Computed values

compound, space group, theory, V/N [Å3/atom]
tetragonal Nb2In, I4/mmm, SevenNet-0 (machine-learned potential), 20